crystal  symmetry  system  theory  remark  result
hexagonal perovskite NiBaO3  -  -2% biaxial strain in the (11-20) plane  PBEsol+DMFT  -  highest long-lived on-site d-electron moment in the paramagnetic (PM) phase 0.013 μ_B; largest instantaneous d-shell magnetic moment 1.175 μ_B
orthorhombic BiIn3Ni2  Fmm2  on the lattice of Ag2In3Bi  PBEsol+DMFT  -  highest long-lived on-site d-electron moment in the paramagnetic (PM) phase 0.143 μ_B; largest instantaneous d-shell magnetic moment 1.002 μ_B; mass enhancement factor 1.424
tetragonal MnPt4Fe5  P4/mmm  -  PBEsol+DMFT  -  highest long-lived on-site d-electron moment in the paramagnetic (PM) phase 3.501 μ_B; largest instantaneous d-shell magnetic moment 3.686 μ_B
monoclinic NiW3Al2  C2  at 8 GPa  PBEsol+DMFT  -  highest long-lived on-site d-electron moment in the paramagnetic (PM) phase 0.079 μ_B; largest instantaneous d-shell magnetic moment 1.039 μ_B; mass enhancement factor 1.104
Sr2FeNbO6  I4/m  -  PBEsol+DMFT  not the ground state  highest long-lived on-site d-electron moment in the paramagnetic (PM) phase 4.674 μ_B; largest instantaneous d-shell magnetic moment 4.705 μ_B
monoclinic AgNi2S4  P2/m  -  PBEsol+DMFT  -  highest long-lived on-site d-electron moment in the paramagnetic (PM) phase 0.096 μ_B; largest instantaneous d-shell magnetic moment 1.118 μ_B; mass enhancement factor 1.119
tetragonal Ru2PO5  I4_1/amd  on the lattice of Fe2PO5  PBEsol+DMFT  -  highest long-lived on-site d-electron moment in the paramagnetic (PM) phase 0.114 μ_B; largest instantaneous d-shell magnetic moment 1.103 μ_B; mass enhancement factor 1.305
monoclinic AlV2O6  C2/m  on the lattice of V2InO6  PBEsol+DMFT  -  highest long-lived on-site d-electron moment in the paramagnetic (PM) phase 0.433 μ_B; largest instantaneous d-shell magnetic moment 1.506 μ_B; mass enhancement factor 1.679